Calculations on Cu3Pd3Se8 (R-3m) with r2SCAN yield a number of 3d electrons per copper atom in filled states of 9.6, a normalized first moment of the occupied Cu 3d projected density of states about EF of -2.83 eV, a number of 4d electrons per palladium atom in filled states of 8.7, a normalized first moment of the occupied Pd 4d projected density of states about EF of -3.99 eV, a number of 4p electrons per selenium atom in filled states of 4.5 and a normalized first moment of the occupied Se 4p projected density of states about EF of -3.55 eV.

Calculations on Sr3SiO5 (P4/ncc) with r2SCAN yield a number of 3p electrons per silicon atom in filled states of 0.9, a VBM-referenced center of mass of the occupied Si 3p partial DOS of -4.37 eV, a number of 2p electrons per oxygen atom in filled states of 5.3 and a VBM-referenced center of mass of the occupied O 2p partial DOS of -2.36 eV.

Calculations on Y3RuSi3 (Pnma) with r2SCAN yield a number of 4d electrons per yttrium atom in filled states of 2.1, a normalized first moment of the occupied Y 4d projected density of states about EF of -2.18 eV, a number of 4d electrons per ruthenium atom in filled states of 7.5, a normalized first moment of the occupied Ru 4d projected density of states about EF of -2.07 eV, a number of 3p electrons per silicon atom in filled states of 2.9 and a normalized first moment of the occupied Si 3p projected density of states about EF of -2.74 eV.

Calculations on CaPd2Ge (Cmcm) with r2SCAN yield a number of 4d electrons per palladium atom in filled states of 9.4, a normalized first moment of the occupied Pd 4d projected density of states about EF of -3.14 eV, a number of 4s electrons per germanium atom in filled states of 1.5, a normalized first moment of the occupied Ge 4s projected density of states about EF of -8.90 eV, a number of 4p electrons per germanium atom in filled states of 3.1 and a normalized first moment of the occupied Ge 4p projected density of states about EF of -3.43 eV.